{"compound": "additional tungsten atom in the amorphous GeSe matrix", "system": "charge state q = +4, lowest-energy site per supercell, averaged over supercells", "method": "r2SCAN", "remark": "this method missed its lab check; a learned potential made the glass", "shortest interatomic distance from W [Å]": 2.46}